First-principles data

compound; system; theory; remark; result
Mg3La/Ga2AsP (001) contact; -; r2SCAN with HSE06 band edges; this method failed its lab check; "n-type SBH 0.82 eV; p-type SBH 0.99 eV"
P213 CoSi(111) on Pmn21 Ag3PS4(110); -; r2SCAN+rVV10; -; "minimum interfacial distance 2.12 Å; interface dipole 0.15 eV"
La_Ni substitutional defect at the interface between NiGe(101) and Ge(111); 1.79×10¹⁴ cm⁻²; HSE06; "another sort of site lies lower; a coarse k-mesh; a lone dopant may differ; an idealized interface; the same calculation in r2SCAN failed its lab check"; Δφ_Bn, doped minus clean interface 0.05 eV
δ-Ni2Si (001)/rhombohedral BaSnF6 (01-12) stack; -; r2SCAN+rVV10; this method failed a lab check: work of separation; interfacial work of separation 0.59 J m⁻²
chalcopyrite CuInTe2 (103)/hexagonal WS2 (0001) stack; -; r2SCAN+rVV10; -; "interfacial work of separation 0.23 J m⁻²; minimum interfacial distance 2.26 Å; interface dipole 0.25 eV"
tetragonal WSi2 (001)/wurtz-stannite Cu2HgSiS4 (110) stack; -; r2SCAN+rVV10; this method failed a lab check: work of separation; interfacial work of separation 1.22 J m⁻²
rock-salt MgO (100)/tetragonal SnO2 (110) stack; -; r2SCAN+rVV10; -; "interfacial work of separation 1.16 J m⁻²; minimum interfacial distance 1.98 Å; interface dipole -1.93 eV"
In0.875Ga0.125As–InAs0.625P0.375 heterointerface on InAs(001); -; HSE06 with spin–orbit coupling; -; "conduction band step from In0.875Ga0.125As to InAs0.625P0.375 0.178 eV; valence band step from InAs0.625P0.375 to In0.875Ga0.125As 0.124 eV; theoretical band gap of In0.875Ga0.125As 0.256 eV; theoretical band gap of InAs0.625P0.375 0.558 eV"
baddeleyite-type HfO2 (−111)–Ag (001) interface; -; r2SCAN+rVV10 with HSE06 band edges; -; n-type SBH 1.64 eV
orthorhombic V2B3 (111)/cubic CoSi2 (111) stack; -; r2SCAN+rVV10; -; "interfacial work of separation 3.13 J m⁻²; minimum interfacial distance 1.98 Å; work function of V2B3 minus that of CoSi2 -0.44 eV"
α-CdP2 (100) on top of orthorhombic CaTiO3 (010); -; r2SCAN+rVV10 with HSE06 band edges; -; "valence band step from CaTiO3 to CdP2 1.81 eV; conduction band step from CaTiO3 to CdP2 0.00 eV"
hexagonal Tm (10-11)/tetragonal SnO2 (110) stack; -; r2SCAN+rVV10; this method failed a lab check: work of separation; interfacial work of separation 7.35 J m⁻²